Simulation summary

HSEsol predicts that a (100) slab of HfZrMo (I4mm, tetragonal) (film thickness 6.7 Å) (remark: doubtful: the cells may differ in a second way, such as a distortion that only some of them made, so their differences needn't come from the stated change) has a vacuum work function of 3.37 eV.
MVS predicts that a (010) slab of Hf₃PTe₃ (P2₁/m, monoclinic) (film thickness 3.8 Å) has a vacuum work function of 4.28 eV.
LDA predicts that a (001) slab of B19 WIr (film thickness 4.8 Å) has a vacuum work function of 5.45 eV.
PBEsol gives a (100) slab of SrCa₂Ga₂ (I4/mmm, tetragonal) (film thickness 9.7 Å) a vacuum work function of 2.70 eV.
r²SCAN gives a (001)-oriented film of Sc₃Ir₂Ga₄ (thickness ≈ 14 Å, indices referred to the ordered cell, Pb substituted for the outermost Ga) a vacuum work function of 3.83 eV.
r2SCAN+rVV10 predicts that the (110) surface of Hf2TaIr (P4/mmm) (6.9 Å film) has a vacuum work function of 4.44 eV.
In experiments on Ga (Cmce), the work function is 4.32 eV (polycrystal, photoelectric effect). HSE06 predicts that a (001) slab of gallium-III (I4/mmm, tetragonal) (film thickness 11.2 Å) has a vacuum work function of 4.05 eV.
PBEsol predicts that a (110) slab of MgHfNiCu (F4̄3m, cubic) (film thickness 4.4 Å) has a vacuum work function of 3.83 eV.
PBEsol gives a (100) slab of Y₅PtS₄ (I4/mmm, tetragonal) (film thickness 3.9 Å) a vacuum work function of 3.15 eV.
HSE06 predicts that a (110) slab of Sc₃Rh₂Ag (P4/mmm, tetragonal) (film thickness 4.5 Å) has a vacuum work function of 3.52 eV.
r2SCAN+SOC predicts that a (101) slab of Sc₃Ru₂Al (P4/mmm, tetragonal) (film thickness 6.1 Å) has a vacuum work function of 3.62 eV.
r²SCAN predicts that a (110) slab of Ir₃Co₄Pt (P4mm, tetragonal) (film thickness 3.7 Å) has a vacuum work function of 5.18 eV.
LDA predicts that a (101̄0) slab of Ca₂Mg₃Ag (P6₃/mmc, hexagonal) (film thickness 5.3 Å) has a vacuum work function of 3.12 eV.
HSE06 predicts that a (110) slab of PdAu₈ (I4/mmm, tetragonal) (film thickness 18.2 Å) has a vacuum work function of 5.09 eV.
PBEsol gives a (110)-oriented film of Y₂ZnIn (t ≈ 8 Å, outermost In atoms replaced with Al) a vacuum work function of 3.69 eV.
r2SCAN+rVV10 gives a (100) slab of Cd₄FeOSe₄ (I4̄, tetragonal) (film thickness 9.1 Å) a vacuum work function of 5.05 eV.
LDA predicts that a (001) slab of MgNb₂S₄ (Pnnm, orthorhombic) (film thickness 8.4 Å) has a vacuum work function of 4.52 eV.
r2SCAN+D3(BJ)-ATM gives a (101̄0) slab of Hf₆GaSb₂ (P6̄2m, hexagonal) (film thickness 13.0 Å) a vacuum work function of 3.86 eV.
LDA predicts that a (100) film of NiAgZn4 (about 13 Å thick ({001} on the underlying tetragonal axes), with Cd for the outermost Zn) has a vacuum work function of 4.09 eV.
PBEsol predicts that a (010) slab of TaCo₆Al₅ (Cmmm, orthorhombic) (film thickness 12.2 Å) has a vacuum work function of 4.97 eV.
HSE06 predicts that the (100) surface of TaRhSi (Pnma) (9.5 Å film) has a vacuum work function of 4.74 eV.
r²SCAN predicts that a (100) film of Mn2Hg5 (about 10 Å thick, with Cd for the outermost Hg) (remark: doubtful) has a vacuum work function of 4.00 eV.
PBEsol predicts that a (100) slab of MgZr₃N₄ (I4/mmm, tetragonal) (film thickness 6.8 Å) (remark: doubtful) has a vacuum work function of 2.40 eV.
BLYP gives a (101̄0) slab of Ir₅Pd (P3̄m1, trigonal) (film thickness 4.7 Å) a vacuum work function of 4.85 eV.